[HSE06 hybrid DFT] V5Ru6Si (010) surface in Cmmm, No. 65, thickness t = 19.0 Å (remark: doubtful: it includes the strain energy of another functional's geometry): surface energy = 2.71 J/m^2
[GAM] Ag2HgI4 (101) surface in I-42m, No. 121, thickness t = 5.7 Å: CBM depth below vacuum = 3.80 eV
[r2SCAN+D3(BJ)] Ta2W3MoN6 in Cm, neutral O interstitial, 36-atom cell, from the pure elements (remark: doubtful: it includes the strain energy of another functional's geometry): formation energy = 3.44 eV
[HSE06 hybrid DFT] Ga5N2P2Sb (11-20) surface in R3m, No. 160, thickness t = 3.6 Å (remark: doubtful: this k-mesh is coarse for a metal): CBM depth below vacuum = 3.17 eV
[r2SCAN meta-GGA] V3Cu2 in I4/mmm, Zn substituting for Cu, 1 in 10: density of states within about 0.4 eV of the Fermi energy = 0.717 states/eV per atom
[DFT (PBEsol)] Co4PdNi in Amm2, No. 38: a-axis length = 4.036 Å, unit-cell parameter b = 2.540 Å, cell length c = 13.10 Å, density = 9.909 g/cm³, average nearest-neighbor distance ⟨dNN⟩ = 2.444 Å, shortest interatomic distance = 2.397 Å
[r2SCAN meta-GGA] InGa3Al2As6 in P1, No. 1, mercury replacing indium (Hg_In), site fraction 1/4 (remark: doubtful): substitutional energy = 1.54 eV
[r2SCAN meta-GGA] CsNaCd2Sb2 in P-3m1, No. 164: atomic volume = 32.9 A^3/atom
[DFT (PBEsol)] Ca2Cu2PAs in P-6m2: density of states within about 0.2 eV of the Fermi energy = 0.164 states/eV per atom, arithmetic mean of the Voigt and Reuss shear moduli = 50.77 GPa, VRH Young's modulus = 124.5 GPa, C11 = 187.5 GPa, C12 = 52.48 GPa, C13 = 39.12 GPa
[DFT-LDA] Ta6W5Al (001) surface in Immm, No. 71, thickness t = 20.5 Å: calculated bandgap = 0.00 eV
[HSE12] Pt3Al2 in P63/mmc, (0001) surface, 6.5 Å film (remark: doubtful): work function = 4.93 eV
[PET-OMAD-S (machine-learned potential)] In3Te4 in R-3m, No. 166, bismuth replacing indium (Bi_In) (site 1 of 2), site fraction 1/12 (remark: doubtful: it includes the strain energy of another functional's geometry): substitutional energy = 0.26 eV
[DFT (PBEsol)] Pt4Ni4Ga, (100) film, about 8 Å thick (on the ordered crystal's own axes), with Co for the outermost Ni: calculated bandgap = 0.00 eV
[GAM] NaAg3TiSe4 in P-43m, No. 215, chlorine replacing selenium (Cl_Se), site fraction 1/16: total magnetic moment per cell = 1 μ_B, maximum local spin moment = 0.894 μ_B
[r2SCAN meta-GGA] Y3Sb2S in P-3m1, No. 164: a-axis length = 4.235 Å, cell length c = 10.37 Å
[DFT-LDA] Cs2Rh2NiS4 in Fmmm, (110) surface, 10.1 Å film: valence band maximum below the vacuum level = 3.65 eV
[r2SCAN+rVV10+SOC] MgHg2Se3 in Cm: atomic volume = 27.8 A^3/atom
[r2SCAN meta-GGA] Ni2AgSn4 in R-3m, No. 166, manganese replacing nickel (Mn_Ni), site fraction 1/8: density of states within about 0.4 eV of the Fermi energy = 0.372 states/eV per atom, spin polarisation in the vicinity of the Fermi level = -4.48 %, total magnetic moment per cell = 2.869 μ_B, maximum local spin moment = 3.364 μ_B
[r2SCAN meta-GGA] TiNi4P2 (001) surface in P4_2/mnm, No. 136, thickness t = 5.3 Å: calculated bandgap = 0.00 eV
[DFT (PBEsol)] Ca2Ir3Si in R-3m, No. 166: density of states within about 0.4 eV of the Fermi energy = 0.675 states/eV per atom
[HISS] Ca2Cu2Sn (010) surface in C2/c, No. 15, thickness t = 11.2 Å (remark: doubtful: it includes the strain energy of another functional's geometry): surface energy = 0.81 J/m^2
[PET-MAD-S 1.6 (machine-learned potential)] Al5PAsSb3 (010) surface in Imm2, No. 44, thickness t = 8.4 Å: surface energy = 0.70 J/m^2
[r2SCAN+rVV10] Y3GaN in R-3m, Si substituting for Ga, 1 in 7: substitutional energy = 0.28 eV
[mTASK] CsBr2F in P4/mmm, No. 123 (remark: doubtful): hole effective mass (harmonic mean over directions) = 2.362 m0
[HSE06 hybrid DFT] BiTlF6 in R-3, No. 148, antimony replacing bismuth (Sb_Bi), site fraction 1/4 (remark: doubtful: it includes the strain energy of another functional's geometry): substitutional energy = 0.62 eV
[DFT (PBEsol)] Zr2N2Te in P6_3/mmc, No. 194 (remark: without LO-TO splitting): highest phonon wavenumber at q = 0 (without LO–TO splitting) = 573 cm-1
[r2SCAN+SOC] Y3PTe2 in P-3m1, No. 164: atomic volume = 27.1 A^3/atom
[vdW-DF2] Mg3Y3PdCu2 (10-10) surface in P-62m, No. 189, thickness t = 12.8 Å (remark: doubtful: it includes the strain energy of another functional's geometry): surface energy = 1.18 J/m^2
[r2SCAN meta-GGA] Ti4P3 in I-43d, neutral P vacancy, 28-atom cell: density of states within about 0.4 eV of the Fermi energy = 0.596 states/eV per atom
[DFT (PBEsol)] Cs2Ca2PSb in P4mm, No. 99: C44 = 6.72 GPa, isotropic Poisson ratio (VRH) = 0.268, polycrystalline P-wave velocity = 3.073 km/s, polycrystalline transverse sound velocity = 1.731 km/s, Debye temperature from elastic constants = 171.0 K
[DFT (PBEsol)] Zr3Co8Ni in Cm, No. 8, neutral cobalt vacancy (V_Co) (site 2 of 4), vs. pure elements, 36 atoms/cell (remark: doubtful: it relaxed to a cell whose proportions differ from the given one's by over 8%): formation energy = 2.00 eV
[r2SCAN meta-GGA] NbVP in P31m, Mn substituting for V, 1 in 9: density of states within about 0.4 eV of the Fermi energy = 0.549 states/eV per atom